Simulation summary

Compound  Symmetry  Functional  Result
gadolinium tin sulfide Gd2SnS5  Pbam, No. 55  r²SCAN  first-neighbor distance r(Sn–S) 2.56 Å; first-neighbor distance r(Gd–S) 2.76 Å
Ba2RhZrO6  Fm-3m  r²SCAN  plasma energy 1.78 eV; root mean square (RMS) electron velocity on the Fermi surface 2.04 ×10⁵ m/s; bulk resistivity × electron mean free path 33.1 ×10⁻¹⁶ Ω m²; degree of spin polarization of the current -100 %
BaZrAs2  R3m  r²SCAN+rVV10  average QTAIM charge of Ba 1.24 e; average QTAIM charge of Zr 1.82 e; average QTAIM charge of As -1.53 e
KEuFeH6  F-43m  r²SCAN  first-neighbor distance r(Fe–H) 1.60 Å; first-neighbor distance r(Eu–H) 2.65 Å; first-neighbor distance r(K–H) 2.65 Å